Relaxed structures from a DFT study of these cases:
- Cl on Si's site in MoSi2 (I4/mmm)
- interstitial Cl in MoSi2 (I4/mmm)
- off-center Cl on Mo's site in MoSi2 (I4/mmm)

They can include metastable forms and reference structures, such as a clean host or a free molecule. Learned potentials proposed many of the starting structures, and made any amorphous part.

A periodic cell (ClMo75Si150), relaxed in r2SCAN:
226
Lattice="-16.0086 0 0 0 16.0086 0 -8.0043 8.0043 -11.7282" pbc="T T T"
Mo -23.918 8.101 -11.706
Mo -11.301 8.101 -11.706
Mo -23.91 20.731 -11.676
Mo -11.309 20.731 -11.676
Mo -20.791 20.811 -11.727
Mo -17.609 20.811 -11.727
Mo -14.428 20.811 -11.727
Si -9.605 18.787 -10.488
Si -22.362 19.153 -10.462
Si -12.857 19.153 -10.462
Si -22.365 22.465 -10.468
Si -12.853 22.465 -10.468
Si -22.389 9.634 -10.439
Si -19.201 9.617 -10.443
Si -16.018 9.617 -10.443
Si -12.829 9.634 -10.439
Si -9.605 9.695 -10.434
Si -22.401 12.81 -10.44
Si -19.202 12.81 -10.44
Si -16.017 12.81 -10.44
Si -12.818 12.81 -10.44
Si -9.605 12.811 -10.439
Si -22.391 15.981 -10.442
Si -19.2 15.997 -10.441
Si -16.019 15.997 -10.441
Si -12.828 15.981 -10.442
Si -9.605 15.952 -10.442
Si -19.197 19.201 -10.445
Si -16.022 19.201 -10.445
Si -19.197 22.422 -10.445
Si -16.022 22.422 -10.445
Si -9.605 23.055 -10.386
Si -9.605 20.905 -9.875
Si -20.779 8.026 -9.104
Si -17.609 8.015 -9.106
Si -14.44 8.026 -9.104
Si -11.318 8.077 -9.062
Si -7.892 8.077 -9.062
Si -20.796 11.22 -9.103
Si -17.609 11.217 -9.105
Si -14.423 11.22 -9.103
Si -11.22 11.225 -9.097
Si -7.99 11.225 -9.097
Si -20.798 14.402 -9.102
Si -17.609 14.403 -9.103
Si -14.421 14.402 -9.102
Si -11.216 14.399 -9.102
Si -7.994 14.399 -9.102
Si -20.781 17.587 -9.104
Si -17.609 17.598 -9.105
Si -14.438 17.587 -9.104
Si -11.266 17.563 -9.083
Si -7.945 17.563 -9.083
Si -20.75 20.811 -9.106
Si -17.609 20.812 -9.106
Si -14.469 20.811 -9.106
Si -11.647 20.803 -9.063
Si -7.563 20.803 -9.063
Mo -9.605 6.426 -7.867
Mo -9.605 19.215 -7.861
Mo -19.204 6.41 -7.815
Mo -16.015 6.41 -7.815
Mo -12.85 6.436 -7.789
Mo -6.361 6.436 -7.789
Mo -19.202 9.616 -7.813
Mo -16.017 9.616 -7.813
Mo -12.829 9.627 -7.806
Mo -9.605 9.621 -7.808
Mo -6.382 9.627 -7.806
Mo -19.207 12.808 -7.814
Mo -16.012 12.808 -7.814
Mo -12.814 12.812 -7.813
Mo -9.605 12.812 -7.818
Mo -6.396 12.812 -7.813
Mo -19.205 16.002 -7.815
Mo -16.014 16.002 -7.815
Mo -12.819 16 -7.813
Mo -9.605 16.01 -7.822
Mo -6.391 16 -7.813
Mo -19.202 19.204 -7.814
Mo -16.016 19.204 -7.814
Mo -12.851 19.177 -7.798
Mo -6.359 19.177 -7.798
Si -17.609 4.803 -6.528
Si -14.438 4.802 -6.515
Si -11.213 4.806 -6.535
Si -7.997 4.806 -6.535
Si -4.772 4.802 -6.515
Si -17.609 8.013 -6.526
Si -14.437 8.031 -6.515
Si -11.209 8.018 -6.523
Si -8.002 8.018 -6.523
Si -4.773 8.031 -6.515
Si -17.609 11.211 -6.522
Si -14.419 11.219 -6.522
Si -11.207 11.214 -6.526
Si -8.003 11.214 -6.526
Si -4.791 11.219 -6.522
Si -17.609 14.403 -6.519
Si -14.413 14.403 -6.522
Si -11.208 14.407 -6.528
Si -8.002 14.407 -6.528
Si -4.798 14.403 -6.522
Si -17.609 17.604 -6.524
Si -14.437 17.584 -6.518
Si -11.205 17.611 -6.531
Si -8.005 17.611 -6.531
Si -4.773 17.584 -6.518
Si -19.206 6.406 -5.192
Si -16.013 6.406 -5.192
Si -12.818 6.41 -5.193
Si -9.605 6.412 -5.202
Si -6.392 6.41 -5.193
Si -19.208 9.608 -5.191
Si -16.011 9.608 -5.191
Si -12.803 9.605 -5.196
Si -9.605 9.617 -5.197
Si -6.407 9.605 -5.196
Si -19.196 12.819 -5.19
Si -16.023 12.819 -5.19
Si -12.803 12.806 -5.194
Si -9.605 12.81 -5.194
Si -6.408 12.806 -5.194
Si -19.193 15.989 -5.191
Si -16.026 15.989 -5.191
Si -12.802 16.011 -5.196
Si -9.605 16.006 -5.198
Si -6.408 16.011 -5.196
Si -19.208 19.212 -5.193
Si -16.011 19.212 -5.193
Si -12.808 19.214 -5.198
Si -9.605 19.206 -5.21
Si -6.402 19.214 -5.198
Mo -17.609 4.799 -3.907
Mo -14.406 4.804 -3.912
Mo -11.202 4.807 -3.929
Mo -8.009 4.807 -3.929
Mo -4.804 4.804 -3.912
Mo -17.609 8.007 -3.905
Mo -14.406 8.003 -3.91
Mo -11.202 8.002 -3.917
Mo -8.008 8.002 -3.917
Mo -4.804 8.003 -3.91
Mo -17.609 11.205 -3.89
Mo -14.396 11.195 -3.913
Mo -11.204 11.206 -3.909
Mo -8.006 11.206 -3.909
Mo -4.815 11.195 -3.913
Mo -17.609 14.405 -3.912
Mo -14.405 14.408 -3.9
Mo -11.208 14.411 -3.909
Mo -8.002 14.411 -3.909
Mo -4.805 14.408 -3.9
Mo -17.609 17.609 -3.899
Mo -14.396 17.623 -3.918
Mo -11.202 17.616 -3.92
Mo -8.008 17.616 -3.92
Mo -4.814 17.623 -3.918
Si -16.009 3.21 -2.619
Si -12.793 3.214 -2.632
Si -9.605 3.206 -2.631
Si -6.418 3.214 -2.632
Si -3.201 3.21 -2.619
Si -16.006 6.399 -2.623
Si -12.798 6.399 -2.629
Si -9.605 6.403 -2.63
Si -6.412 6.399 -2.629
Si -3.204 6.399 -2.623
Si -16.004 9.592 -2.621
Si -12.794 9.597 -2.627
Si -9.605 9.606 -2.625
Si -6.416 9.597 -2.627
Si -3.206 9.592 -2.621
Si -15.921 12.729 -2.633
Si -3.29 12.729 -2.633
Si -12.796 12.811 -2.617
Si -9.605 12.809 -2.621
Si -6.414 12.811 -2.617
Si -12.798 16.008 -2.621
Si -9.605 16.012 -2.625
Si -6.412 16.008 -2.621
Si -15.922 16.095 -2.639
Si -3.289 16.095 -2.639
Cl -1.601 14.382 -1.487
Si -11.198 1.608 -1.297
Si -8.013 1.608 -1.297
Si -1.601 1.611 -1.29
Si -14.358 1.653 -1.297
Si -4.852 1.653 -1.297
Si -14.399 4.805 -1.293
Si -11.199 4.805 -1.296
Si -8.012 4.805 -1.296
Si -4.811 4.805 -1.293
Si -1.601 4.803 -1.286
Si -14.383 7.975 -1.303
Si -11.197 7.996 -1.295
Si -8.014 7.996 -1.295
Si -4.828 7.975 -1.303
Si -1.601 7.975 -1.3
Si -14.372 11.175 -1.289
Si -11.2 11.205 -1.291
Si -8.01 11.205 -1.291
Si -4.838 11.175 -1.289
Si -1.601 11.205 -1.289
Si -14.41 14.408 -1.287
Si -11.201 14.412 -1.288
Si -8.009 14.412 -1.288
Si -4.8 14.408 -1.287
Mo -12.784 0.014 -0.005
Mo -9.605 0.008 -0.002
Mo -6.426 0.014 -0.005
Mo -16.002 3.22 -0.001
Mo -12.793 3.215 -0.002
Mo -9.605 3.209 -0.006
Mo -6.418 3.215 -0.002
Mo -3.208 3.22 -0.001
Mo -16.002 6.397 -0.001
Mo -12.796 6.398 -0.004
Mo -9.605 6.401 -0.005
Mo -6.414 6.398 -0.004
Mo -3.208 6.397 -0.001
Mo -15.978 9.552 -0.019
Mo -12.791 9.587 -0.002
Mo -9.605 9.599 -0.002
Mo -6.42 9.587 -0.002
Mo -3.233 9.552 -0.019
